formula	symmetry	case	method	remark	specific surface energy [J/m2]
NbFe2	Fd-3m	(111) surface	r2SCAN+rVV10	-	3.00
Ir2WO6	P321	(12-31) face	DFT-r2SCAN	may be polar	1.86
Mn6InSb	P-6m2	(11-20) face	DFT-r2SCAN	-	1.04
K10MgSc8GeS20	P2/m	(10-1) surface	DFT-r2SCAN	-	0.37
Li2CdGe	F-43m	(331) face	r2SCAN+D4	-	0.77
Ti2Mn3Al	C2/m	(31-1) face	DFT-r2SCAN	-	1.95
Nd2NiPtO6	P2_1/c	(11-3) face	DFT-r2SCAN	-	1.61
Fe7Ge	C2/m	(130) face	r2SCAN+rVV10	-	2.73
FeWN2	P6_3/mmc	(0001) face	DFT-r2SCAN	-	2.19
LiCd2AlTe4	I-4	(110) face	DFT-r2SCAN	-	0.38
Ti4Al2N	P-3m1	(0001) surface	DFT-r2SCAN	-	1.92
Mn2CuGa	Fm-3m	(110) face	DFT-r2SCAN	-	1.43